Simulation summary

| crystal | space group | functional | result |
|---|---|---|---|
| MgRuAs | P-62m | r2SCAN meta-GGA | plasma frequency 2.89 eV; √⟨v_F²⟩ 4.30 ×10⁵ m/s; ρλ 26.8 ×10⁻¹⁶ Ω m²; lowest free-carrier plasma energy 1.90 eV; plasma frequency along the direction where it is highest 4.21 eV; product of bulk resistivity and mean free path (ρ0λ) along the optimal axis 12.9 ×10⁻¹⁶ Ω m² |
| Y2AuSe | Cmcm | r2SCAN meta-GGA | plasma frequency 3.32 eV; √⟨v_F²⟩ 4.61 ×10⁵ m/s; ρλ 21.8 ×10⁻¹⁶ Ω m²; lowest free-carrier plasma energy 1.82 eV; plasma frequency along the direction where it is highest 4.36 eV; product of bulk resistivity and mean free path (ρ0λ) along the optimal axis 12.5 ×10⁻¹⁶ Ω m² |
| Sr3Mn2RhO9 | P-3m1 | r2SCAN+U | plasma frequency 3.17 eV; √⟨v_F²⟩ 4.23 ×10⁵ m/s; ρλ 23.5 ×10⁻¹⁶ Ω m²; lowest free-carrier plasma energy 2.77 eV; plasma frequency along the direction where it is highest 3.36 eV; product of bulk resistivity and mean free path (ρ0λ) along the optimal axis 19.6 ×10⁻¹⁶ Ω m² |
| Ca3GaSi3 | Imm2 | r2SCAN meta-GGA | plasma frequency 2.91 eV; √⟨v_F²⟩ 4.37 ×10⁵ m/s; ρλ 27.9 ×10⁻¹⁶ Ω m²; lowest free-carrier plasma energy 1.64 eV; plasma frequency along the direction where it is highest 3.98 eV; product of bulk resistivity and mean free path (ρ0λ) along the optimal axis 15.4 ×10⁻¹⁶ Ω m² |
| TiAuZn | P-6m2 | r2SCAN meta-GGA | plasma frequency 3.60 eV; √⟨v_F²⟩ 3.76 ×10⁵ m/s; ρλ 15.2 ×10⁻¹⁶ Ω m²; lowest free-carrier plasma energy 2.61 eV; plasma frequency along the direction where it is highest 5.03 eV; product of bulk resistivity and mean free path (ρ0λ) along the optimal axis 8.30 ×10⁻¹⁶ Ω m² |
| Ti₂CuAl₃ | R3̄m | r2SCAN meta-GGA | plasma frequency 3.47 eV; √⟨v_F²⟩ 4.22 ×10⁵ m/s; ρλ 17.8 ×10⁻¹⁶ Ω m²; lowest free-carrier plasma energy 3.33 eV; plasma frequency along the direction where it is highest 3.74 eV; product of bulk resistivity and mean free path (ρ0λ) along the optimal axis 15.1 ×10⁻¹⁶ Ω m² |
| ScNiRh4Ga2 | P4/mmm | r2SCAN meta-GGA | plasma frequency 1.23 eV; √⟨v_F²⟩ 1.98 ×10⁵ m/s; ρλ 73.7 ×10⁻¹⁶ Ω m²; lowest free-carrier plasma energy 1.14 eV; plasma frequency along the direction where it is highest 1.39 eV; product of bulk resistivity and mean free path (ρ0λ) along the optimal axis 58.8 ×10⁻¹⁶ Ω m² |
| Y₂Pd₂Al₃ | C2/m | r2SCAN meta-GGA | plasma frequency 3.78 eV; √⟨v_F²⟩ 4.36 ×10⁵ m/s; ρλ 17.1 ×10⁻¹⁶ Ω m²; lowest free-carrier plasma energy 2.80 eV; plasma frequency along the direction where it is highest 4.56 eV; product of bulk resistivity and mean free path (ρ0λ) along the optimal axis 12.5 ×10⁻¹⁶ Ω m² |
| Zr₆SnTe | Pm3̄ | r2SCAN meta-GGA | plasma frequency 3.63 eV; √⟨v_F²⟩ 3.18 ×10⁵ m/s; ρλ 12.8 ×10⁻¹⁶ Ω m² |
| Y2HfIr4Ge3 | P-4m2 | r2SCAN meta-GGA | plasma frequency 3.04 eV; √⟨v_F²⟩ 4.04 ×10⁵ m/s; ρλ 22.3 ×10⁻¹⁶ Ω m²; lowest free-carrier plasma energy 2.42 eV; plasma frequency along the direction where it is highest 3.31 eV; product of bulk resistivity and mean free path (ρ0λ) along the optimal axis 18.9 ×10⁻¹⁶ Ω m² |
| LaAl₁₂ | I4/mmm | r2SCAN meta-GGA | plasma frequency 6.38 eV; √⟨v_F²⟩ 8.04 ×10⁵ m/s; ρλ 10.6 ×10⁻¹⁶ Ω m²; lowest free-carrier plasma energy 6.29 eV; plasma frequency along the direction where it is highest 6.56 eV; product of bulk resistivity and mean free path (ρ0λ) along the optimal axis 10.1 ×10⁻¹⁶ Ω m² |
| Y₈As₃PS₃ | R3̄m | r2SCAN meta-GGA | plasma frequency 2.88 eV; √⟨v_F²⟩ 4.02 ×10⁵ m/s; ρλ 27.4 ×10⁻¹⁶ Ω m²; lowest free-carrier plasma energy 2.86 eV; plasma frequency along the direction where it is highest 2.89 eV; product of bulk resistivity and mean free path (ρ0λ) along the optimal axis 26.5 ×10⁻¹⁶ Ω m² |